First-principles data

Compound; Space group; Functional; Computed smallest direct band-gap energy E_g,dir [eV]; Computed fundamental gap including spin–orbit effects [eV]; Density ρ [g/cc]; E_hull (compound itself excluded from the hull) [meV per atom]; measured
O4WZn; P2/c; HSEsol; 4.52; 4.47; 8.08; -46; density = 7.872 g/cm³ (wolframite, 298 K, X-ray diffraction)